DFT (r2SCAN) gives interstitial He in MgTa2O6 (space group P42/mnm) (remark: in a cell of 18 atoms) an Eb of one added He atom of -1.41 eV and a relaxation volume Ω_rel of an interstitial helium atom of 2.4 Å3.
DFT (r2SCAN) predicts that U3Hf6P10 (space group P1) has a net magnetization of 0.00 μB/atom.
In experiments on CaSe (Fm-3m), the density is 3.8 g/cm³ and the cohesive energy is 4.02 eV per atom (heats of formation). DFT (r2SCAN) gives CaSe (space group P63/mmc) a mass density of 3.75 g/cm^3, an energy above the convex hull of competing phases of 77 meV per atom and an E_coh of 4.55 eV atom⁻¹.
DFT (r2SCAN) predicts that a neutral vacancy on the Ag sublattice (V_Ag) in AgInS2Se2Sn (space group Imma) has a change in net magnetic moment per vacancy of 0.00 μB.
DFT (r2SCAN) predicts that the manganese iron germanide MnFeGe (space group P-62m) has a maximum magnetic moment on an individual atom of 3.32 μB, a Js of 1.54 T, a magnitude of the spin polarisation of the Fermi-level density of states of 67 % and an energetic preference for ferromagnetism over the lowest-lying alternative ordering of 48 meV per magnetic atom.
r2SCAN+rVV10 gives the magnesium tin selenide Mg2Sn3Se8 (space group P2_13) a net magnetization of 0.00 μB/atom.
DFT (r2SCAN) gives YMgAlGeO6 (space group C2) a mass density of 4.44 g/cm^3, an energy above the convex hull of competing phases of 42 meV per atom and an E_coh of 6.01 eV atom⁻¹.
DFT (r2SCAN) predicts that the barium thorium phosphide BaThP2 (space group R-3m) has a heat of formation of -1.59 eV atom⁻¹.
DFT (r2SCAN) gives the iron cobalt silicide FeCo7Si16 (space group Fm-3m) a heat of formation of -0.36 eV atom⁻¹.
DFT (r2SCAN) predicts that the (210) surface of Nb3Ir2SnO (space group Fd-3m) has a surface formation energy of 1.93 J/m².
DFT (r2SCAN) predicts that Ag12Br15Cu4Sb (space group Fmm2) has a heat of formation of -0.33 eV atom⁻¹.
r2SCAN+rVV10 gives the copper gallium chloride CuGaCl4 (space group P-42c) an elastic shear modulus of 9 GPa and a Young's modulus of 24 GPa.
DFT (r2SCAN) gives the (310) surface plane of lanthanum gallium aluminum nitride La2GaAlN4 (space group I-4) a surface formation energy of 1.31 J/m².
DFT (r2SCAN) predicts that the palladium mercury boride Pd6Hg2B (space group Fm-3m) has a bulk modulus B0 of 155 GPa.
DFT (r2SCAN) predicts that ordered Hf0.5Ti0.5O2 (space group P2/c) has an elastic shear modulus of 86 GPa and a Young's modulus of 225 GPa.
DFT (r2SCAN) gives the titanium iron silicide TiFe5Si2 (space group P4/mmm) (remark: the magnetic order is undecided) a maximum magnetic moment on an individual atom of 2.86 μB, a Js of 0.54 T, a magnitude of the spin polarisation of the Fermi-level density of states of 75 % and an energetic preference for ferromagnetism over the lowest-lying alternative ordering of -1 meV per magnetic atom.
r2SCAN+rVV10 gives the osmium gallium silicide Os5Ga2Si6 (space group I4_122) a heat of formation of -0.34 eV atom⁻¹.
DFT (r2SCAN) predicts that Cu2GeO3 (space group P63/m) has a computed energy gap of 0.59 eV.
DFT (r2SCAN) predicts that the tetragonal Mo5Si3 (001) surface (slab: large) has a r²SCAN adsorption energy of O of -1.45 eV.
r2SCAN+rVV10 gives the (0001) surface plane of thallium tungsten oxide Tl2WO4 (space group P-3m1) a VBM depth below vacuum of 5.65 eV.
r2SCAN+rVV10 predicts that TlScTe2 (space group R-3m) has a mass density of 6.70 g/cm^3, an energy above the convex hull of competing phases of -50 meV per atom and an E_coh of 3.95 eV atom⁻¹.
DFT (r2SCAN) predicts that Ba16Al8SnSb7S39Cl (space group Cm) has a r2SCAN high-frequency relative permittivity of 5.32.
hybrid DFT (HSE06) predicts that GaO4P (space group P2_1/c) (carriers: electrons) has a minimum direct CB1–CB2 splitting near the CBM (HSE06, up to 5 eV) of 1.50 eV.
DFT (r2SCAN) gives the (114) surface of Ni7Pt4Zn2In3N2 (space group P4/mmm) (no spin) a surface formation energy of 1.36 J/m².